DFT results

Crystal, Symmetry, Theory, Density [g/cm³], Energy above competing phases [meV/atom], Cohesive energy [eV/atom], States at Fermi level [per eV per atom]
BiOY2, P4/nmm, DFT (r2SCAN), 7.48, 54, 5.47, 0.41